PBEsol run on titanium disilicide (Fddd, no. 70), Hf randomly substituted for Ti, 6.2 defects per 100 lattice sites, i.e. 19% of the Ti sublattice finished: closest Hf···Hf contact = 3.16 Å, minimum Hf–Ti nearest-neighbor distance = 3.16 Å, minimum Hf–Si nearest-neighbor distance = 2.58 Å, closest Ti···Ti contact = 3.16 Å, minimum Ti–Si nearest-neighbor distance = 2.51 Å, closest Si···Si contact = 2.48 Å